DFT results

| formula | symmetry | case | method | remark | result |
|---|---|---|---|---|---|
| one Hf atom on defect-free freestanding single-layer 1H-MoSe2 | - | - | r2SCAN+rVV10 | this method missed its lab check; a lower state that displaces an atom of the sheet isn't counted | binding energy (at its deepest site, against the free atom, positive if bound) 3.68 eV; energy relative to bulk Hf (at its deepest site) 3.01 eV |
| copper dialuminide | I4/mcm | interstitial O paired with Ti substituting for Al, θ phase structure, 96-site supercell, 3.96 Å apart, sharing no host neighbours, O beside 4 Al | RPBE on rescaled r2SCAN geometries | not checked against measurements; the interaction reaches far, so further shells and periodic images may matter | binding energy (positive if they attract) -0.155 eV |